low-cristobalite SiO<sub>2</sub>(101) (NH<sub>2</sub> coverage: 4.9 nm⁻²), band of the N-H stretch of NH2 bonded to Hf and Si (the lower in wavenumber of 2 such; one mode per cell) at the reacting site after the step N-H* + HfCl4 → N-HfCl3* + HCl, 1.6 nm² cell by GGA-PBEsol (remark: such values missed their lab check in r2SCAN+rVV10; one of several forms of this termination; the product may have lower forms) → harmonic vibrational frequency 3263 cm⁻¹
fully passivated Si(100)-2×1 with one NH<sub>2</sub> on each dimer atom along one side of the row and one H on each along the other, band of the twist of NH2 bonded to Hf and Si (one mode per cell) at the reacting site after the step N-H* + HfCl4 → N-HfCl3* + HCl, 1.2 nm² cell by GGA-PBEsol (remark: the product may have lower forms) → harmonic vibrational frequency 949 cm⁻¹
beta-silicon nitride in P6<sub>3</sub>/m, Si<sub>N</sub>–Mg<sub>Si</sub>, charge -2, C1 but nearly Cs symmetry, local vibrational mode: the 4th highest of 4 found about its light atoms, mostly of atoms other than the defect's Mg, in a phonon gap by r²SCAN (remark: its lab check passed, but had no case like this; further local modes may be missing) → harmonic frequency 817 cm⁻¹, harmonic vibrational wavenumber after ²⁴Mg → ²⁶Mg substitution of the defect Mg atom 817 cm⁻¹